trigonal CsLaSe2O8 (P-3m1, No. 164), with the lattice vectors of CsLaS2O8
functional: PBEsol
static ε_r: 7